{"formula": "In2AlPAs2", "sg": "P3m1", "xc": "SCAN", "computed lowest direct band-gap energy E_dir [eV]": 0.786}